monoclinic AlGaHgSe2Te2 [No. 5]
functional: DFT-r2SCAN
mean Te–neighbor distance (3 nearest neighbors): 2.686 angstrom
mean Se–neighbor distance (3 nearest neighbors): 2.532 angstrom

monoclinic Bi2Se2Te [No. 12]
functional: r²SCAN+D3(BJ)
mean Te–neighbor distance (3 nearest neighbors): 3.034 angstrom
mean Se–neighbor distance (3 nearest neighbors): 2.961 angstrom

KCd2InTe2Se2 [Fmm2]
functional: DFT-r2SCAN
mean Te–neighbor distance (3 nearest neighbors): 2.858 angstrom